Computed values

According to r²SCAN, YSc3In4 (Pmma) has a formation energy of -0.5 eV/atom. According to r²SCAN, Ag8BSe6 (Pmn21) has a formation energy of -0.1 eV/atom. According to r²SCAN, MoPt6Al (P4/mmm) has a formation energy of -0.5 eV/atom. According to r2SCAN+rVV10, C13H13Cl2CuN3OS (P-1) has a formation energy of -0.2 eV/atom.